* pristine copper (111) substrate, surface Cu atom (bonded to 9 Cu, and to O of the adsorbate; 0.1 Å above the adsorbate-free surface's top heavy atom; one of 2 alike) beside intact adsorbed hexafluoroacetylacetone (enol), coverage = 1.14/nm2: r2SCAN+rVV10 Cu-Cu bond length (min) 2.51 angstrom, Cu-Cu bond length (max) 2.61 angstrom, bond length between surface Cu and adsorbate O 2.06 angstrom